Calculated properties

[WC] TiLuGe (P4/nmm, #129): density of states within about 0.2 eV of the Fermi energy = 0.850 states/eV per atom
[PBEsol] AlB2N2P (I-4m2, #119), +3% [110] uniaxial strain: calculated lowest direct bandgap = 1.055 eV
[MGGAC] hcp Ni (P63/mmc, #194), strained +3% in shear between [1-100] and [11-20]: calculated bandgap energy = 0.0 eV [measured: unstrained Ni (Fm-3m): band gap 0 eV (a metal, no gap)]
[PBEsol] Cu2MgPd3 (P-3m1, #164): frequency of the lowest Γ-point optical mode (negative values denote imaginary frequencies) = 55.74 cm^-1, ab-plane electron-phonon resistivity at 300 K = 3.164 μΩ cm, ρph(300 K) along c = 3.561 μΩ cm, λ = 0.127, electronic mean free path at T = 300 K = 28.68 nm